Computed values

Calculations on Nb on a lattice site in cubic Ag (space group Fm-3m, cubic) (1 in 27) with SCAN+rVV10 (remark: doubtful) yield an electronic DOS in a window of about ±0.4 eV centered on the Fermi energy of 0.434 states/eV per atom.